We ran RPBE on F diffusion along the Σ5 (210)[001] symmetric tilt grain boundary in bcc Mo (remark: the same calculation in r2SCAN missed its lab check) and found that its E_seg relative to the most stable bulk Mo site (negative = bound) is -2.46 eV. We ran DFT (PBEsol) on N diffusion along the coincidence interface of Mo(110) with N-terminated TiN(111) (matched at 14:13 surface cells, rotated by 0.8°, TiN strained by 0.2% and -2.7%) (remark: the same calculation in r2SCAN missed its lab check; an idealized interface) and found that its E_seg relative to the most stable bulk Mo site (negative = bound) is -1.69 eV.